DFT results

| formula | system | method | remark | result |
|---|---|---|---|---|
| amorphous InGaZnO4 of low density (5.24 g/cm³) | Zn atom (bonded to 5 O; 2.59 Å from the defect) at interstitial H (charge -1; as a hydroxyl; nearest metals Zn at 2.3 Å, Zn at 2.6 Å, In at 2.9 Å, In at 3.0 Å and In at 3.3 Å) | r2SCAN | such values missed their lab check; a learned potential made the glass; metals trap two of the electrons, and in HSE06 such forms are almost never as stable as charge +1 | C_Q(⁶⁷Zn) -14.5 MHz; quadrupolar asymmetry parameter η_Q 0.79 |
| reaction Ru(EtCp)(dmpd)* + H* → Ru(dmpd)* + EtCpH* on Ru(0001) | EtCpH: 1-ethylcyclopentadiene, dmpd: 2,4-dimethylpentadienyl | harmonic transition-state theory on rev-vdW-DF2 | this method missed its lab check on barriers; the path may rise further; only an estimate, as no saddle converged | log10(k_rev/s⁻¹) at 300 °C, per site at unit coverages -9.1 |
| a-In-Ga-O (In:Ga = 1:1) containing an O_i defect | at a site where it rests at charge 0 as a peroxide ion, with O bonded to Ga at 1.96 Å, Ga at 2.01 Å, and O bonded to Ga at 1.89 Å, Fermi level at the conduction band minimum, against ½O2 | DD-PBE0 | a learned potential made the glass; not checked against measurements, and a related check on crystals missed; one site in one model | ΔE_f (charge 0) 1.11 eV; ΔE_f (charge -2) -1.53 eV |
| capacitor at V = 0 (film: wurtzite GaN (0001), both electrodes: TiN (111) with N termination) | monodomain ferroelectric 8 cation layers thick, rocksalt-structured TiN strained to be commensurate with it, sharp interfaces | LDA on r²SCAN+rVV10 geometries | the same calculation in HSE06 missed its lab check; the electrode is strained by up to 6.6%; an electrode reconstructed; sensitive to the k-mesh; in GaN, electron barriers came out too high and hole barriers too low | electron barrier Φ_e at the interface with negative bound polarization charge 1.00 eV; electron injection barrier at the electrode to which the polarization points 0.89 eV; p-type Schottky barrier with polarisation pointing away from the interface 0.98 eV; hole SBH at the interface on the head side of the polarization vector 1.10 eV |
| polar o-phase of ZrO2 (space group Pca2_1) doped with V at 12.5% of cation sites and charge-balanced by vacancies on 3.12% of cation sites | σ = 0, Zr27V4O64 SQS (one configuration), monodomain, direction 1 = longest axis, direction 3 = +P defined from the fluorite structure | r²SCAN+rVV10 | not checked against measurements | piezoelectric stress constant e33 -1.43 C/m²; piezoelectric stress constant e31 -1.46 C/m²; piezoelectric stress constant e32 -1.87 C/m²; piezoelectric stress constant e15 -0.25 C/m²; piezoelectric stress constant e24 0.88 C/m² |
| amorphous Al2O3 with 7.2×10¹⁴ OH/cm² | isopropoxodimethylaluminium adsorbed on a full inhibitor layer of bis(dimethylamino)dimethylsilane (bound by SiMe2(NMe2)2 + H* → SiC4H12N* + C2H7N; 1.8 per nm²), A = 1.11 nm² per cell | transition-state theory on r²SCAN+rVV10 | not checked against measurements; one patch of a glass that a learned potential made; the slab has a lower form; with estimated vibrations | Arrhenius E_des for intact molecular desorption at 250 °C 1.94 eV; log10 of the pre-exponential factor for molecular desorption in s⁻¹ at 250 °C 21.5; log10(k_des/s⁻¹) for molecular desorption at 150 °C -1.7; log10(k_des/s⁻¹) for molecular desorption at 250 °C 2.7; log10(k_des/s⁻¹) for molecular desorption at 350 °C 5.7 |
| a free-standing (001) film of 2 cation layers cut from polar orthorhombic (Pca21) HfO2 | polar axis c, with 2 × (O replaced by 2 F) on each face per 26 Å² cell, faces named by its polarization as cut | r²SCAN+rVV10 | not checked against measurements; the film left that phase as it relaxed, and what it became depends on the search | interlayer relaxation between cation layers 1 and 2 relative to the bulk (numbered from the positive polar surface) 11.3 % |
| F/Si(100) at a coverage of 13.5 nm⁻² (substrate initially bare with p(2×2) buckled dimers) | recoil ejection of SiF3 from the surface, whole SiF3 group kicked along the outward surface normal, 1 Si–Si bond to the surface, group's Si atom 1.24 Å below the topmost atom, 1.18 nm² cell, 0 K | HSE06 on r²SCAN geometries | the same calculation in r2SCAN missed its lab check on differences between elements' cohesive energies | energy required to fully detach neutral SiF3 without re-optimisation of either fragment 2.88 eV |
| aluminum acetylacetonate species Al(acac)(CH3) on Mo(110) | acac: acetylacetonate | RPBE//rev-vdW-DF2 | the same calculation in rev-vdW-DF2 missed its lab check | formation energy (reference phases: Al(s), CH4(g), H2O(g), H2(g)) 4.36 eV |
| the gas-phase addition OsO4 + SiH4 → OsO3(SiH3)(OH) | - | ωB97X-D3(BJ) | - | Hirshfeld stockholder charge of the first reactant's osmium atom 0.97 e; r(H-Si) for the reacting bond of reactant 2 1.48 Å; Mayer bond order of the reacting H-Si bond in the second reactant 0.96 |
| clean RuAl(110) surface | C atom (in C11H22HfN3; bonded to H and 2 C, and to Al and Ru of the surface) of reacted HfCp(NMe2)3 (split into C11H22HfN3 (on Al and Ru) and H (on Ru)), adsorbed at an areal density of 1.00/nm² | PBEsol ΔSCF on r²SCAN+rVV10 geometries | its lab check passed, but had no case like this; other products may be lower | C 1s core-level binding energy (CLBE, Fermi-level reference, aligned to one measured peak) 284.55 eV |
| bare Ag(111) | ordered monolayer of the phosphonic acid C4H11O3P (R-PO(OH)2 → RPO3H* + ½ H2, R = butyl), 3.47 molecules per nm², 1 per cell | optB88-vdW on rev-vdW-DF2 geometries | this kind of calculation missed its lab check; such changes were mostly too negative; noisy by about 0.05 eV | work function change upon coating -0.58 eV |